Calculated properties

Crystal  System  Functional  Work function on the side with the atom [eV]
isolated Cu atom on defective free-standing ML 1T-TiS2 (one V_S, upper S sublayer)  adsorption from the upper side, 47 sheet atoms per supercell  r2SCAN+rVV10  5.59